First-principles data

- otherwise H-passivated C(110) diamond surface, reaction H(g) + SiH2Cl* → SiH2* + HCl(g) (abstraction by a radical) at a surface C atom, H on an adjacent C, 1.07 nm² surface cell: ωB97M-V//r2SCAN+rVV10 with a CCSD(T) cluster correction (remark: r2SCAN+rVV10 missed its lab check on barriers) surface reaction barrier from the adsorbed reactant, E_act 0.64 eV, saddle-point energy relative to the separated reactants 0.64 eV, ΔE‡_rev (adsorbed products) 0.75 eV, ΔE‡_overall, largest rise from any state to a subsequent one, desorption step included 0.64 eV
- the reaction SiH3N(CH3)2* → N(CH3)2* + SiH3* on Si-terminated Mo3Si(110) precovered with 3.7 N(CH3)2 per nm², 1.35 nm² cell: harmonic transition-state theory on optB88-vdW//rev-vdW-DF2 (remark: the same calculation in rev-vdW-DF2 missed its lab check on clean surfaces' barriers; the layer rearranges into a higher form than its reference, and a lower one may exist; the search may have missed a lower arrangement of the layer; may be too fast, as any rise to the separated fragments isn't counted) log10 k_fwd (s⁻¹) at 200 °C -3.5, log10 k_fwd (s⁻¹) at 300 °C -0.8, log10 k_fwd (s⁻¹) at 400 °C 1.1
- fluorinated monoclinic HfO2(-111), with 18.3 F per nm², surface Hf atom (bonded to 3 O, 4 F and H; 2.2 Å below the adsorbate-free surface's top heavy atom) beside intact adsorbed SiHMe3, coverage 0.76 per nm²: r2SCAN ΔSCF on r2SCAN+rVV10 geometries (remark: its lab check passed, but had no case like this; the surface is metastable, as it has a lower form; a bond of the surface opens; less sure for a transition metal in a compound) hafnium 4f7/2 core-electron binding energy shift (ΔCEBE) from the same level in the substrate 0.83 eV, Hf 4f7/2 CLS in the initial-state approximation, relative to the substrate peak 0.69 eV, final-state term of ΔE_B(Hf 4f7/2) relative to the substrate peak 0.14 eV
- otherwise clean Ge(001)-2×1, reaction In(CH3)2* → InCH3* + CH3* (decomposition of an adsorbed fragment; the group's CH3 moves to a surface Ge atom that is three or more bonds from its site, and its In atom bonds to a surface Ge atom that is two bonds from its site) at the two atoms of one dimer (Ge-In(CH3)2 and Ge-CH3), 2.56 nm² cell: HSE06-D3(BJ)//r2SCAN+rVV10 (remark: not checked against measurements; the reference surface relaxed to a lower form) reaction energy (ΔE_rxn) -0.65 eV, reaction energy to the product at the most stable site found -1.04 eV
- 4H-silicon carbide (P63mc), silicon-on-carbon antisite adjacent to vanadium substituting for silicon, 4H polytype, charge -1, spin 1, on the quasi-cubic site of C and the quasi-cubic site of Si, about C3v symmetry, nucleus: Si with 3 Si at 2.17 to 2.18 Å and 1 V at 2.28 Å, part of the defect, 2.28 Å from the atom with the most spin: r2SCAN on HSE06 geometries (remark: the isotropic part lacks core polarization) isotropic hyperfine interaction with the ²⁹Si nucleus 31.2 MHz, b(²⁹Si) (A∥ = a + 2b) -0.64 MHz
- CF2C(O)CHC(CF3)O* → CF3C(O)CHC(CF)O* + F* step on the (101) face of Al/Cu-terminated θ-CuAl2: harmonic transition-state theory on RPBE//rev-vdW-DF2 (remark: the saddle has no imaginary mode on a rigid slab) log10 k_fwd (s⁻¹) at 200 °C 6.1, log10 k_fwd (s⁻¹) at 300 °C 7.0, log10 k_fwd (s⁻¹) at 400 °C 7.7, log10 of the reverse rate constant in s⁻¹ at 300 °C, per site at unit coverages -11.9
- orthorhombic antipolar Hf0.5Zr0.5O2 (space group No. 61, Pbca) containing strontium on 3.12% of its cation sites and charge-balancing oxygen vacancies on 1.56% of its O sites, lattice-matched to the polar phase's (001) plane under -2% biaxial strain, own minimum-energy orientation, cation disorder from a single Zr16Hf15SrO63 SQS: DFT (LDA) (remark: not checked against measurements) shortest cell edge in the pseudocubic setting 4.903 Å, median of the three pseudocubic lattice parameters 5.103 Å, pseudocubic long-axis length 5.215 Å
- clean Rh(111), ordered monolayer of the alcohol C18H38O (R-OH → RO* + ½ H2, R = octadecyl): optB88-vdW on rev-vdW-DF2 geometries (remark: this kind of calculation missed its lab check) grafting density giving the lowest per-molecule energy (of 4.02, 4.6 and 5.36) 4.02 molecules/nm²
- the reaction Co(CO)3(NO)* → Co(CO)2(NO)* + CO* on Al/Co-terminated CoAl(110) precovered with 4.4 H per nm², 0.91 nm² cell: r2SCAN+rVV10//rev-vdW-DF2 (remark: the same calculation in rev-vdW-DF2 missed its lab check on clean surfaces' barriers; the slab's lower magnetic state isn't used) intrinsic activation energy of the surface step, from the adsorbed reactant 0.33 eV, E_TS relative to the gas-phase reactant -3.08 eV, ΔΔE_TS (covered − clean, each vs. gas phase) 0.04 eV
- beta-Si3N4 (P63/m), Rh on Si's site, charge -1, spin 1, about C1 symmetry, nucleus: Si with 4 N at 1.66 to 1.76 Å, 2.91 Å from the atom with the most spin: DD-PBE0 on HSE06 geometries net spin within the atom's Voronoi cell 0.017 electrons
- cleavage of hydrogen from surface-bound CH3C(CH2)NCHCHN, with CH2C(CH2)NCHCHN and H both staying adsorbed, on NiAl(100) terminated by aluminum: r2SCAN+rVV10//rev-vdW-DF2 (remark: the same calculation in rev-vdW-DF2 missed its lab check) intrinsic activation energy of the surface step, from the adsorbed reactant 1.09 eV
- monoclinic zirconia (P21/c), Ge_Zr-Ta_Zr associate, charge 0, spin 1/2, about C1 symmetry, nucleus: O with 3 Zr at 2.10 to 2.22 Å, 2.42 Å from the atom with the most spin: hybrid DFT (HSE06) (remark: this charge is never the stable one) ¹⁷O isotropic hyperfine coupling constant -39.0 MHz, A_dip(¹⁷O) (A∥ = A_iso + 2A_dip) -8.76 MHz, e²qQ/h for ¹⁷O -0.88 MHz, asymmetry parameter η 0.60, net spin within the atom's Voronoi cell 0.064 electrons, spin-up minus spin-down s occupation in the atom's PAW sphere 0.005 electrons